Computed values

We ran PBEsol on a $\mathrm{N_{O}}$ center (6-fold site) in tetragonal strontium nickel tungstate (Sr$_2$NiWO$_6$) (space group I4/m) (with 8.33% nitrogen) and found that its total spin moment m$_s$ of the cell is 3 Bohr magnetons and its highest spin moment of any atom is 1.293 Bohr magnetons. We ran PBEsol on a neutral Ga vacancy in Cu2GaAlO4 (space group P-3m1) (32-atom cell) and found that its total spin moment m$_s$ of the cell is 2.999 Bohr magnetons and its highest spin moment of any atom is 0.232 Bohr magnetons. When a $\mathrm{N_{O}}$ center (site 2 of 10) in monoclinic NbO$_{10}$Ta$_2$V (space group Pm) (with 10% nitrogen) is calculated with r²SCAN, the total spin moment m$_s$ of the cell is 0.944 Bohr magnetons. We ran r²SCAN on I substituting for S in O3-type NaCrS2 (space group R-3m) (1 in 14) and found that its total spin moment m$_s$ of the cell is 22 Bohr magnetons and its highest spin moment of any atom is 2.999 Bohr magnetons. When a $\mathrm{N_{O}}$ center in alpha-gallium sesquioxide (with 16.7% nitrogen) is calculated with AM05, the total spin moment m$_s$ of the cell is 1 Bohr magnetons and the highest spin moment of any atom is 0.522 Bohr magnetons. When a neutral C vacancy (site 7 of 8) in HfSi7C8 (space group Pm) (32-atom cell) is calculated with HSE06 (remark: doubtful), the total spin moment m$_s$ of the cell is 0.500 Bohr magnetons and the highest spin moment of any atom is 0.109 Bohr magnetons. When a $\mathrm{N_{O}}$ center (4-fold site) in M'-yttrium orthotantalate (space group P2/c) (with 12.5% nitrogen) is calculated with AM05, the total spin moment m$_s$ of the cell is 1 Bohr magnetons and the highest spin moment of any atom is 0.488 Bohr magnetons. When a neutral $\mathrm{V_{Ge}}$ center in cubic trigermanium tetranitride (Ge$_3$N$_4$) (space group I-43d) (28 atoms per supercell) is calculated with PBE, the total spin moment m$_s$ of the cell is 4 Bohr magnetons and the highest spin moment of any atom is 0.776 Bohr magnetons. We ran PBE on N substituting for Se (site 4 of 5) in MgCdZn3Se5 (space group R3m) (6.67% N) (remark: doubtful) and found that its total spin moment m$_s$ of the cell is 0.500 Bohr magnetons and its highest spin moment of any atom is 0.034 Bohr magnetons. When a neutral $\mathrm{V_{Ge}}$ center (site 1 of 4) in monoclinic Ge$_4$Si (space group C2/m) (30 atoms per supercell) is calculated with PBE0 (remark: doubtful), the total spin moment m$_s$ of the cell is 0.500 Bohr magnetons and the highest spin moment of any atom is 0.140 Bohr magnetons. We ran PBE+D3(BJ) on a $\mathrm{Li_{Zn}}$ center in rhombohedral Al$_3$GaO$_8$Zn$_2$ (space group R-3m) (site fraction 1/4) (remark: doubtful) and found that its total spin moment m$_s$ of the cell is 0.000 Bohr magnetons and its highest spin moment of any atom is 0.000 Bohr magnetons. When a $\mathrm{P_{S}}$ center (site 6 of 6) in trigonal Cd$_2$S$_3$Zn (space group P3m1) (with 5.56% phosphorus) is calculated with LDA (remark: doubtful: the moment doesn't fit the electron count, so bands are partly filled on this k-mesh), the total spin moment m$_s$ of the cell is 0.552 Bohr magnetons and the highest spin moment of any atom is 0.272 Bohr magnetons. We ran PBE on a neutral $\mathrm{V_{Ba}}$ center in tetragonal BST 50/50 (BaSrTi$_2$O$_6$) (space group I4mm) (40 atoms per supercell) (remark: doubtful: the moment doesn't fit the electron count, so bands are partly filled on this k-mesh) and found that its total spin moment m$_s$ of the cell is 0.854 Bohr magnetons and its highest spin moment of any atom is 0.054 Bohr magnetons. When a neutral $\mathrm{La_{Mg}}$ center in trigonal Ga$_2$La$_3$Mg$_3$Tl (space group P3) (27 atoms per supercell) is calculated with LDA (remark: doubtful), the total spin moment m$_s$ of the cell is 0.000 Bohr magnetons and the highest spin moment of any atom is 0.000 Bohr magnetons. When a $\mathrm{Ti_{V}}$ center in monoclinic AuO$_7$SbV$_2$ (space group C2) (with 16.7% titanium) is calculated with PBE, the total spin moment m$_s$ of the cell is 0.996 Bohr magnetons and the highest spin moment of any atom is 0.392 Bohr magnetons. When Si substituting for P in Na4HgP2 (space group R-3m) (1 in 8) is calculated with r²SCAN, the total spin moment m$_s$ of the cell is 1 Bohr magnetons and the highest spin moment of any atom is 0.197 Bohr magnetons. When a $\mathrm{Sb_{Te}}$ center (site 3 of 3) in trigonal Mo$_2$STe$_3$ (space group P3m1) (with 8.33% antimony) is calculated with HSE06 (remark: doubtful), the total spin moment m$_s$ of the cell is 0.000 Bohr magnetons and the highest spin moment of any atom is 0.000 Bohr magnetons. When N substituting for O (site 2 of 6) in Hf3ZrO8 (space group Amm2) (1 in 16) is calculated with PBEsol, the total spin moment m$_s$ of the cell is 0.999 Bohr magnetons and the highest spin moment of any atom is 0.422 Bohr magnetons. When a $\mathrm{Al_{Si}}$ center in orthorhombic tridymite (silicon(IV) oxide) (space group C222$_1$) (site fraction 1/12) is calculated with PBEsol, the total spin moment m$_s$ of the cell is 1 Bohr magnetons and the highest spin moment of any atom is 0.125 Bohr magnetons. When a neutral Li vacancy (site 2 of 2) in Li2TaNbO6 (space group R3) (40-atom cell) is calculated with PBE, the total spin moment m$_s$ of the cell is 0.999 Bohr magnetons and the highest spin moment of any atom is 0.113 Bohr magnetons. We ran PBE+D3(BJ) on a neutral $\mathrm{Se_{Ga}}$ center (site 2 of 2) in gamma-gallium monoselenide (28 atoms per supercell) and found that its total spin moment m$_s$ of the cell is 1 Bohr magnetons and its highest spin moment of any atom is 0.175 Bohr magnetons. When Pb substituting for In in InAlO3 (space group R32) (1 in 8) is calculated with r2SCAN+rVV10, the total spin moment m$_s$ of the cell is 0.955 Bohr magnetons and the highest spin moment of any atom is 0.222 Bohr magnetons. When a neutral $\mathrm{V_{Ti}}$ center (site 2 of 3) in monoclinic titanium orthosilicate (TiSiO$_4$) (space group P2) (36 atoms per supercell) is calculated with PBEsol, the total spin moment m$_s$ of the cell is 2 Bohr magnetons and the highest spin moment of any atom is 0.396 Bohr magnetons. We ran PBEsol on a $\mathrm{Er_{Ti}}$ center in orthorhombic GeO$_8$SiTi$_2$ (space group Immm) (site fraction 1/6) (remark: doubtful) and found that its total spin moment m$_s$ of the cell is 3.906 Bohr magnetons.